Simulation summary

tetragonal AuGa6La (space group P4/mmm, #123), under 5 GPa / DFT-r2SCAN / minimum optical phonon frequency ω_min at the Γ point (imaginary modes negative): 50.11 cm-1